Simulation summary

At the r2SCAN+rVV10 level, HNMe2 adsorbed on α-quartz SiO2(0001) with 9.7 geminal silanols per nm² (coverage 0.70 per nm², intact) (remark: this method missed its lab check) shows an adsorption energy (negative if bound) of -0.81 eV.

At the binary-encounter-Bethe (BEB) theory on Hartree-Fock orbitals with an ωB97M-V threshold level, gaseous Fe(CO)2(NO)2 (name: dicarbonyldinitrosyliron) (remark: not checked against measurements; its ionization threshold is unsure; Hartree-Fock's electronic state may differ from DFT's; spin-contaminated) shows an electron-impact ionization rate coefficient (Maxwellian electrons, kT = 2 eV) of 1.9e-16 m³/s, an electron-impact ionization rate coefficient (Maxwellian electrons, kT = 3 eV) of 1.5e-15 m³/s, an electron-impact ionization rate coefficient (Maxwellian electrons, kT = 5 eV) of 1e-14 m³/s and an electron-impact ionization rate coefficient (Maxwellian electrons, kT = 10 eV) of 6.1e-14 m³/s.

At the r2SCAN-D4/SMD//B3LYP-D4 with no outer waters level, the aqueous conversion of [Hf(C2H5NO2)(OH)4(H2O)] (distorted octahedral, singlet, ligand bound by 1 carboxyl O, protonated at amine N) to [Hf(C2H4NO2)(OH)3(H2O)2] (pentagonal bipyramidal, singlet, ligand bound by 1 amine N and 1 carboxyl O) (balanced by liquid water; ligand, in any protonation state: glycinate) (remark: not checked against measurements) shows a standard Gibbs energy change at 25 °C of 9.7 kJ/mol.

At the r2SCAN+rVV10 + transition-state theory with a kT/h prefactor level, a Si dangling bond (backed by three Si, a centre of the Pb family) near the interface of Si(110) topped by SiO<sub>2</sub> and then HfO<sub>2</sub> (0.9 Å into the Si from interface 1, the upper (110) face of Si against SiO2, total charge 0, reaction: Si• + H2 → Si-H + H) (remark: one path at one site in one model; the released atom ends up bonded, not free; the same calculation in HSE06 missed its lab check) shows a log10 of the zero-point-corrected forward rate per second (at 125 °C) of -2.0, a log10 of the zero-point-corrected forward rate per second (at 400 °C) of 4.3, a log10 of the zero-point-corrected reverse rate per second (at 125 °C) of 3.7 and a log10 of the zero-point-corrected reverse rate per second (at 400 °C) of 7.7.

At the PBE0-D3(BJ)//ωB97X-D3(BJ) level, gaseous ZrF(NMe2) (name: (dimethylamido)fluorozirconium) (remark: not checked against measurements; a ground state's spin is unsure) shows a vertical ionization energy of 6.35 eV, an adiabatic ionization energy of 6.08 eV, a vertical electron affinity of 0.52 eV and an adiabatic electron affinity of 0.58 eV.

At the dielectric-dependent range-separated hybrid r2SCAN level, H adatom on a freestanding GaS monolayer (remark: the same atoms are lower as another defect; one charge is never the lowest in HSE06 (negative U); such values missed their lab check) shows a transition level above valence band (+1/0) of 2.64 eV, a transition level below conduction band (+1/0) of 1.65 eV, a transition level relative to the vacuum level (+1/0) of -4.69 eV, a transition level above valence band (0/-1) of 2.61 eV, a transition level below conduction band (0/-1) of 1.68 eV and a transition level relative to the vacuum level (0/-1) of -4.73 eV.

At the LDA + Kubo-Greenwood on PBEsol geometries level, randomly placed Mo atoms on Si sites in Mo5Si3 (space group I4/mcm) (6.2 per 100 lattice sites, or 17% of the Si sites, atoms at rest, averaged over directions) (remark: not checked against measurements; may be somewhat high, as the method gives the perfect crystal a resistivity too) shows a residual resistivity of 117 μΩ cm and a residual resistivity per defect concentration of 19 μΩ cm per % of sites.

At the ωB97X-D3(BJ) level, the gas-phase protolysis MoF5 + HI → MoF4I + HF shows a reaction entropy at 298 K and 1 bar of -10.4 J/(mol K) and a zero-point contribution to the reaction enthalpy of 7.4 kJ/mol.